First-principles data

Within PBE, HfTa2Mo2C5 (C2/m) (+1.5% shear strain between [100] and [010]) is found to have a mean distance to the nearest neighbour of 2.176 Å, a shortest distance from Mo to its first shell of neighbours of 2.152 Å and a longest distance from Mo to its first shell of neighbours of 2.344 Å.
Within PBEsol, T1-phase NaNbO3 (Cmcm) (-4.5% biaxial strain in the (001) plane, other dimensions held) is found to have a mean distance to the nearest neighbour of 2.014 Å, a shortest distance from Na to its first shell of neighbours of 2.225 Å and a longest distance from Na to its first shell of neighbours of 2.867 Å.
Within PBEsol, orthorhombic ordered Ge0.25Si0.75O2 (Pmmm, orthorhombic) (under +1.5% shear between [001] and [100]) is found to have a mean distance to the nearest neighbour of 1.783 Å, a shortest distance from O to its first shell of neighbours of 1.761 Å and a longest distance from O to its first shell of neighbours of 1.892 Å.
Within r2SCAN, monoclinic Au2CuSn3 (C2/m, monoclinic) (under biaxial strain of -3.6% in the (100) plane, other dimensions fixed) is found to have a mean distance to the nearest neighbour of 2.639 Å, a shortest distance from Au to its first shell of neighbours of 2.588 Å and a longest distance from Au to its first shell of neighbours of 2.846 Å.
monoclinic BiCl3 (C2/m, monoclinic) (in the unit cell of BiBr3) was studied in PBE+D3(BJ), where its mean distance to the nearest neighbour equals 2.753 Å and its mean distance from the Cl site to its 2 nearest neighbours equals 2.753 Å.
Within PBE+D3(BJ), 2H-WSe2 (under biaxial strain of +2% in the (0001) plane, other dimensions fixed) is found to have a mean distance to the nearest neighbour of 2.547 Å, a shortest distance from Se to its first shell of neighbours of 2.547 Å and a longest distance from Se to its first shell of neighbours of 2.547 Å.
trigonal YAl2N3 (P-3m1, trigonal) (in the unit cell of YSc2N3) was studied in PBE, where its mean distance to the nearest neighbour equals 2.290 Å and its mean distance from the Al site to its 6 nearest neighbours equals 2.266 Å.
wurtzite GaN (P63mc) (+2.4% uniaxial strain along [1-100], other dimensions held) was studied in PBEsol, where its mean distance to the nearest neighbour equals 1.960 Å, its shortest distance from Ga to its first shell of neighbours equals 1.960 Å and its longest distance from Ga to its first shell of neighbours equals 1.968 Å.
NbMo2 (Fmmm) (on the lattice of WMo2) was studied in PBEsol, where its mean distance to the nearest neighbour equals 2.681 Å and its mean distance from the Nb site to its 8 nearest neighbours equals 2.734 Å.
Within PBEsol, rhombohedral TiTaC2 (R-3m, rhombohedral) (in the unit cell of ZrTaC2) is found to have a mean distance to the nearest neighbour of 2.272 Å and a mean distance from the Ti site to its 6 nearest neighbours of 2.273 Å.
Within r2SCAN, Sn2HfSiO8 (P2) (on the lattice of Sn2GeSiO8) is found to have a mean distance to the nearest neighbour of 1.848 Å and a mean distance from the Hf site to its 6 nearest neighbours of 2.018 Å.
BiSbO4 (Cmmm) (on the lattice of BiVO4) was studied in r2SCAN, where its mean distance to the nearest neighbour equals 1.984 Å and its mean distance from the Sb site to its 6 nearest neighbours equals 1.965 Å.
YScAl2N4 (Pmm2) (-4.5% uniaxial strain along [100], other dimensions held) was studied in PBEsol, where its mean distance to the nearest neighbour equals 2.046 Å, its shortest distance from N to its first shell of neighbours equals 1.962 Å and its longest distance from N to its first shell of neighbours equals 2.300 Å.
tetragonal Ba4ScSbTa2O12 (P4/mmm, tetragonal) (+2% strain along [110], no Poisson relaxation) was studied in PBEsol, where its mean distance to the nearest neighbour equals 2.187 Å, its shortest distance from Sc to its first shell of neighbours equals 2.008 Å and its longest distance from Sc to its first shell of neighbours equals 2.229 Å.
VSiC2 (P63mc) (on the lattice of ZrSiC2) was studied in r2SCAN, where its mean distance to the nearest neighbour equals 2.029 Å and its mean distance from the V site to its 4 nearest neighbours equals 2.078 Å.
Within r²SCAN+D3(BJ), 1T-TiTe2 (under biaxial strain of -2.4% in the (0001) plane, other dimensions fixed) is found to have a mean distance to the nearest neighbour of 2.741 Å, a shortest distance from Ti to its first shell of neighbours of 2.741 Å and a longest distance from Ti to its first shell of neighbours of 2.741 Å.
An ultrathin sheet of SnGaSbTe4 was studied in LDA, where its mean distance to the nearest neighbour equals 2.918 Å, its height between the outermost atoms equals 10.55 Å, its lattice constant a equals 4.153 Å and its mean distance from the Ga site to its 6 nearest neighbours equals 2.870 Å.
Within PBEsol, an ultrathin sheet of ordered HfS0.5SeTe0.5 (-0.8% in-plane biaxial strain) is found to have a mean distance to the nearest neighbour of 2.614 Å, a height between the outermost atoms of 3.491 Å, a shortest distance from Hf to its first shell of neighbours of 2.510 Å and a longest distance from Hf to its first shell of neighbours of 2.876 Å.
Within PBEsol, monoclinic ordered CdSe0.5Te0.5 (Cm, monoclinic) (under biaxial strain of +2% in the (001) plane, other dimensions fixed) is found to have a mean distance to the nearest neighbour of 2.727 Å, a shortest distance from Te to its first shell of neighbours of 2.810 Å and a longest distance from Te to its first shell of neighbours of 2.866 Å.
CuPt-type GaAs0.5Sb0.5 (in the unit cell of Al2AsSb) was studied in PBE, where its mean distance to the nearest neighbour equals 2.542 Å and its mean distance from the Ga site to its 4 nearest neighbours equals 2.594 Å.
Within PBEsol, cubic Cs2SnBr6 (Fm-3m, cubic) (in the unit cell of Cs2SnI6) is found to have a mean distance to the nearest neighbour of 2.958 Å and a mean distance from the Br site to its first shell of neighbours of 2.634 Å.
Within PBEsol, orthorhombic TiTaAl4 (Amm2, orthorhombic) (-3% strain along [010], no Poisson relaxation) is found to have a mean distance to the nearest neighbour of 2.680 Å, a shortest distance from Ta to its first shell of neighbours of 2.692 Å and a longest distance from Ta to its first shell of neighbours of 2.963 Å.
tetragonal Nb2WMo2 (I4/mmm, tetragonal) (-4.5% strain along [100], no Poisson relaxation) was studied in PBE, where its mean distance to the nearest neighbour equals 2.729 Å, its shortest distance from Nb to its first shell of neighbours equals 2.741 Å and its longest distance from Nb to its first shell of neighbours equals 3.333 Å.
Within PBEsol, hexagonal Li3Bi (P6_3/mmc, hexagonal) (+2.4% strain along [11-20], no Poisson relaxation) is found to have a mean distance to the nearest neighbour of 2.747 Å, a shortest distance from Li to its first shell of neighbours of 2.743 Å and a longest distance from Li to its first shell of neighbours of 3.149 Å.